Calculated properties

DFT-PBEsol gives Ca2BrF3 (Pn-3m) (remark: doubtful: the cell and its end members may not have kept one structure) an energy of mixing ΔE_mix (reference states: CaF₂ and CaBr₂, both in space group Fm-3m) of 364.4 meV atom⁻¹.